DFT results

At the GGA-PBE level, C3Nb2Ta (Immm) shows a lattice constant a of 3.170 Å, a lattice constant b of 4.475 Å, a lattice constant c of 9.516 Å, a density of 9.907 g/cm³, a mean distance to the nearest neighbour of 2.233 Å and a shortest distance from Ta to its first shell of neighbours of 2.228 Å.